{"compound": "bare Ir(100) following sulfur adsorption, 3.4 × 10¹⁴ cm⁻² S added", "system": "A = 1.18 nm² per surface cell", "method": "r2SCAN+rVV10", "number of broken back bonds per cell": 0}